Calculated properties

With hybrid DFT (HSE06), we obtain for an O vacancy near the interface of HfO2/SiO2 on Si(001) (model 2) (0.3 Å into the amorphous HfO2 from interface 3, the second interface of SiO2 with HfO2, at a site bonded to 3 Hf) (remark: one site in one model; a metastable level; this method missed its lab check) a +1/0 trap level above the silicon valence band edge of 0.68 eV, an energy from the +1/0 defect level up to the conduction band minimum of silicon of 0.45 eV, a (+1/0) charge transition level above the VBM of amorphous HfO2 of 3.45 eV, a separation between the amorphous HfO2 conduction-band edge and the +1/0 trap level, EC − Et of 2.11 eV, a (+1/0) charge transition level above the VBM of amorphous SiO2 of 4.26 eV and a separation between the amorphous SiO2 conduction-band edge and the +1/0 trap level, EC − Et of 3.21 eV.
Calculations on H_i in the interfacial region of SiO2 on Si(110) (distance to interface 1 = 4.4 Å, in a-SiO2, CN(O) = 1 at q = +1, CN(Si) = 1 at q = -1) with TASK (remark: one site in one model; a metastable level in HSE06; its depth differs with its charge; the same calculation in HSE06 missed its lab check) yield a +1/0 trap level above the silicon valence band edge of 0.68 eV.